r2SCAN gives hexagonal NiNb3S6 (P6322, no. 182) a highest magnetic moment on any atom of 1.20 μB, a magnetisation μ0M of 0.00 T, an absolute value of the spin polarization at EF of 0.0 % and an energy by which FM order is favored over the best competing order of -14 meV per magnetic atom.
r2SCAN+rVV10 gives hexagonal CuNb3Se6 (P-62m, no. 189) (remark: the magnetic order is undecided) a highest magnetic moment on any atom of 0.11 μB, a magnetisation μ0M of 0.03 T, an absolute value of the spin polarization at EF of 22 % and an energy by which FM order is favored over the best competing order of 0.0 meV per magnetic atom.
r2SCAN+U gives Rb4Ni3PtF12 (P4/mmm) a highest magnetic moment on any atom of 1.75 μB and a magnetisation μ0M of 0.00 T.
r2SCAN predicts that orthorhombic Cu(OH)F (copper hydroxyfluoride) (Pna21, no. 33) has a highest magnetic moment on any atom of 0.66 μB, a magnetisation μ0M of 0.00 T and an energy by which FM order is favored over the best competing order of -18 meV per magnetic atom.